Calculated properties

r2SCAN + spin-orbit coupling + Boltzmann transport with a constant mean free path run on Sn3Zr5N (space group P63/mcm, no. 193), after r2SCAN structural relaxation (remark: the same calculation in r2SCAN missed its lab check) finished: 295 K Hall concentration (unsigned, from the mean Hall coefficient) = 0.932 ×10²² cm⁻³, Hall mobility at 295 K normalized to a 1 nm mean free path = 2.57 cm²/(V s)
rev-vdW-DF2//r2SCAN+rVV10 run on bare Ru(0001), bis(acetylacetonato)dicarbonylruthenium adsorbed on a full inhibitor layer of aniline (bound by aniline → C6H6N* + ½ H2; 1.9 per nm²), 1.57 nm² cell (remark: not checked against measurements) finished: adsorption energy for molecular (undissociated) adsorption, negative if favourable = -1.95 eV
PBEsol ΔSCF on HSE06 geometries run on a-HfO2/a-InGaZn4O7 stack, mean line of the regular Hf atoms inside the amorphous HfO2 in a stack (remark: one small model of the interface) finished: Hf 4f core-level shift vs. HfF4 gas (solid BE from the a-InGaZn4O7 VBM, gas BE from the vacuum level) = -10.49 eV
rev-vdW-DF2 run on reaction Ta(N(CH3)2)(NH)* + H* → Ta(NH)* + HN(CH3)2* on N-terminated ε-TaN(10-11) (remark: this method puts whole depositions too far uphill) finished: ΔE_rxn (species adsorbed separately) = 1.04 eV
r2SCAN meta-GGA run on glassy InGaZnO4, O atom (bonded to 3 In and 1 Ga; 3.70 Å from the defect) at interstitial H (charge -1; as a hydroxyl; nearest metals Ga at 2.4 Å, Ga at 2.5 Å, Ga at 2.7 Å, In at 2.8 Å and Ga at 2.9 Å) (remark: such values missed their lab check; a learned potential made the glass; it may ionize in a larger cell; metals trap two of the electrons, and in HSE06 such forms are almost never as stable as charge +1) finished: NQCC C_Q for ¹⁷O = -2.48 MHz, EFG tensor asymmetry = 0.37
B2GP-PLYP-D3(BJ)//ωB97X-D3(BJ) run on unimolecular gas-phase decomposition of GaH(NH3) to GaH + NH3 (remark: not checked against measurements) finished: bond dissociation energy (BDE) at 0 K = 0.39 eV
r2SCAN meta-GGA run on O vacancy near the interface of SiO2 on Si(001) under 1.5% biaxial compression, 0.3 Å into the Si from interface 1, at a site bonded to 2 Si, Fermi level at the VBM of Si, against O2 molecules (remark: one site in one model; not checked against measurements) finished: ΔH_f (q = 0) = 4.92 eV
PBEsol ΔSCF on r2SCAN+rVV10 geometries run on RuAl(110) (clean surface), surface Al atom (bonded to 6 Ru and 3 Al, and to F of the adsorbate; 0.1 Å above the adsorbate-free surface's top heavy atom) beside adsorbed atomic F, at a coverage of 1.00/nm² (remark: its lab check passed, but had no case like this; its calibration, in a metal, may not carry over) finished: Al 2p3/2 XPS peak position on a Fermi-referenced binding-energy scale calibrated with one measured line = 72.34 eV